First-principles data

Measurements on Ga (Cmce) find a mean surface energy of 0.77 J/m² (293 K).
Task: estimate the PBEsol+D3 result for a (110)-oriented Ga-III surface (6.0 Å thin film) (remark: doubtful: it includes the strain energy of another functional's geometry).
Answer: surface energy per unit area 0.92 J/m2

Q: What does PET-OMat-S (machine-learned potential) give for the (101) surface of Mn2Co4Ga2C in I4/mmm (16.8 Å film)?
A: The surface energy per unit area is 1.78 J/m2.

Task: estimate the PET-OMat-S (machine-learned potential) result for a (110)-oriented Ga4Ba3Si2 surface in C2/m (8.1 Å thin film).
Answer: surface energy per unit area 0.65 J/m2

Q: What does DFT (r2SCAN) give for a (11-20)-oriented YLi2O6I surface in R-3 (5.1 Å thin film)?
A: The surface energy per unit area is 1.34 J/m2.

Q: What does PET-OMat-S (machine-learned potential) give for a (10-10)-oriented In3RhCa2 surface in P63/mmc (5.1 Å thin film)?
A: The surface energy per unit area is 0.63 J/m2.

Task: estimate the PET-OMat-S (machine-learned potential) result for the (010) surface of TaWMo2 in Immm (6.7 Å film).
Answer: surface energy per unit area 2.89 J/m2

Q: What does PET-OMat-S (machine-learned potential) give for a (100)-oriented NiZrSi surface in Imm2 (7.8 Å thin film)?
A: The surface energy per unit area is 2.18 J/m2.

Q: What does DFT (PBEsol) give for a (001)-oriented Ag2ClF2 surface in Fddd (4.7 Å thin film)?
A: The surface energy per unit area is 0.23 J/m2.

Q: What does DFT (PBEsol) give for a (100)-oriented In4GeS3 surface in I4/mmm (8.4 Å thin film)?
A: The surface energy per unit area is 0.40 J/m2.

Task: estimate the BEEF-vdW result for the (10-11) surface of Co4Pd in P-3m1 (8.8 Å film) (remark: doubtful: it includes the strain energy of another functional's geometry).
Answer: surface energy per unit area 1.98 J/m2

Task: estimate the DFT (r2SCAN) result for a (100)-oriented SrO2 surface in Immm (10.5 Å thin film).
Answer: surface energy per unit area 0.90 J/m2

Q: What does hybrid DFT (HSE06) give for a (100)-oriented AlB2As3 surface in I-4m2 (3.5 Å thin film) (remark: doubtful: it includes the strain energy of another functional's geometry)?
A: The surface energy per unit area is 0.68 J/m2.

Task: estimate the hybrid DFT (HSE06) result for the (11-20) surface of Rb2LiIrH6 in P-3m1 (11.8 Å film).
Answer: surface energy per unit area 0.32 J/m2

Task: estimate the hybrid DFT (HSE06) result for a (11-20)-oriented Ni4MgP2 surface in R-3m (7.5 Å thin film) (remark: doubtful: it includes the strain energy of another functional's geometry).
Answer: surface energy per unit area 1.48 J/m2

Task: estimate the TM result for a (010)-oriented ZnCsAs surface in C2/m (8.3 Å thin film) (remark: doubtful: it includes the strain energy of another functional's geometry).
Answer: surface energy per unit area 0.50 J/m2

Task: estimate the DFT (r2SCAN) result for a (110)-oriented PdLiH surface in P4/mmm (15.6 Å thin film).
Answer: surface energy per unit area 0.98 J/m2

Q: What does PBEsol+SOC give for the (010) surface of Fe2HfSi2 in Pbcm (3.5 Å film)?
A: The surface energy per unit area is 2.63 J/m2.

Q: What does optB88-vdW give for a (11-20)-oriented Au2NiSb6 surface in P-31m (6.8 Å thin film) (remark: doubtful: it includes the strain energy of another functional's geometry)?
A: The surface energy per unit area is 0.61 J/m2.

Q: What does DFT (r2SCAN) give for a (100)-oriented InK3Br4 surface in I4/mmm (6.5 Å thin film)?
A: The surface energy per unit area is 0.11 J/m2.

Task: estimate the MACE-MPA-0 (machine-learned potential) result for a (11-20)-oriented Sn2AuSb surface in R3m (4.1 Å thin film).
Answer: surface energy per unit area 0.29 J/m2

Task: estimate the hybrid DFT (HSE06) result for a (11-20)-oriented BiSrO3 surface in R-3 (12.2 Å thin film).
Answer: surface energy per unit area 0.47 J/m2

Task: estimate the TM result for a (010)-oriented SrH2PbO2Br2 surface in Cm (8.1 Å thin film) (remark: doubtful: it includes the strain energy of another functional's geometry).
Answer: surface energy per unit area 0.51 J/m2

Q: What does vdW-DF3-opt2 give for a (100)-oriented Mo3W2V3 surface in Immm (7.7 Å thin film) (remark: doubtful: it includes the strain energy of another functional's geometry)?
A: The surface energy per unit area is 3.64 J/m2.

Task: estimate the SevenNet-l3i5 (machine-learned potential) result for a (001)-oriented SnIrY surface in Pnma (15.9 Å thin film).
Answer: surface energy per unit area 0.93 J/m2

Task: estimate the HISS result for a (10-10)-oriented CuPt3Y2 surface in P63/mmc (14.1 Å thin film) (remark: doubtful: it includes the strain energy of another functional's geometry).
Answer: surface energy per unit area 1.73 J/m2

Task: estimate the hybrid DFT (HSE06) result for a (010)-oriented Ag3Ni2PtO6 surface in C2/m (9.0 Å thin film) (remark: doubtful: it includes the strain energy of another functional's geometry).
Answer: surface energy per unit area 0.74 J/m2

Task: estimate the BLYP result for a (110)-oriented CrK3H6 surface in Fm-3m (8.9 Å thin film) (remark: doubtful: it includes the strain energy of another functional's geometry).
Answer: surface energy per unit area 0.37 J/m2

In the lab, Au (Fm-3m) shows a mean surface energy of 1.37 J/m².
Task: estimate the hybrid DFT (HSE06) result for a (311)-oriented body-centered cubic Au surface (6.4 Å thin film) (remark: doubtful: it includes the strain energy of another functional's geometry).
Answer: surface energy per unit area 0.88 J/m2

Task: estimate the PBEsol+D3 result for a (11-20)-oriented AuCsF6 surface in R-3m (12.1 Å thin film).
Answer: surface energy per unit area 0.23 J/m2

Q: What does PET-OMat-S (machine-learned potential) give for the (11-20) surface of delafossite PdCoO2 in R-3m (7.0 Å film)?
A: The surface energy per unit area is 1.25 J/m2.

Q: What does PET-OMAD-S (machine-learned potential) give for the (010) surface of Ag3AuS2 in Ibam (6.3 Å film)?
A: The surface energy per unit area is 0.24 J/m2.

Task: estimate the HSE12 result for a (110)-oriented AuPt2Hf surface in P4/mmm (12.2 Å thin film) (remark: doubtful: it includes the strain energy of another functional's geometry).
Answer: surface energy per unit area 1.48 J/m2